Simulation summary

compound  symmetry  method  result
Y₂Hf₂N₃  C2/m, No. 12  r2SCAN  formation energy per atom -1.7 eV atom⁻¹
BaSiN₂  Cmce, No. 64  r²SCAN+rVV10  mass density 5.33 g/cc; E_hull (compound itself excluded from the hull) -134 meV atom⁻¹; cohesive energy (E_coh) 5.61 eV atom⁻¹